First-principles data

formula, space group, case, theory, result
FeCo3Ga2, P4/mmm, "(110) surface, 8.0 Å film", DFT-PBEsol, mean density of states in a window of roughly ±0.2 eV centred on E_F 0.723 states/eV per atom; spin polarization ratio near the Fermi energy -29.46 %; highest spin magnetic moment among all atomic sites 2.850 Bohr magnetons
TiAl2 intermetallic, No. 65, "Ru incorporated on the Al sublattice (site 1 of 3), 1 out of 24", DFT-HSE06, mean density of states in a window of roughly ±0.4 eV centred on E_F 0.397 states/eV per atom
Sc2AsSe, R-3m, "(11-20) surface, 9.5 Å film", MACE-MPA-0 (machine-learned potential), E_surf 1.02 J/m²
AgTeSe4, No. 13, "(110) surface plane, film thickness 7.9 Å", DFT-PBEsol, theoretical band-gap energy 0.00 eV
cobalt nickel germanide (CoNi6Ge), No. 187, intermediate pair, PBEsol+DMFT, maximum long-time d-shell magnetic moment in the paramagnetic phase 1.225 Bohr magnetons; maximum equal-time d-shell moment 1.736 Bohr magnetons
Hf4Zr4MoW3Ir4, P-43m, -, DFT-r2SCAN, ΔE_f -0.47 eV/atom
KBrF4, No. 140, "Cs incorporated on the K sublattice, 1 out of 4", DFT-PBEsol, substitutional energy 0.06 eV
RhCo5Ni intermetallic, No. 8, -, SevenNet-l3i5 (machine-learned potential), volume per atom 11.5 Å3/atom
La5NS4, No. 166, "(11-20) surface plane, film thickness 7.9 Å", DFT-HSE06, work function 2.04 eV
AlGa4N4P, No. 44, "neutral Al-on-P antisite, 50 atoms/cell", DFT-PBEsol, mean density of states in a window of roughly ±0.4 eV centred on E_F 0.108 states/eV per atom
hafnium nickel phosphide (HfNi4P2), No. 136, "neutral P-on-Ni antisite, 28-site supercell, all Δμ = 0 relative to the elemental phases", DFT-PBEsol, formation energy 1.40 eV
L12 Rh3Ti, -, "(111) surface plane, film thickness 6.6 Å", DFT-HSE06, mean density of states in a window of roughly ±0.2 eV centred on E_F 0.637 states/eV per atom